Calculated properties

1. Na2PbNpF8 (#47): r2SCAN me*[100] 17 m0, me*[010] 19 m0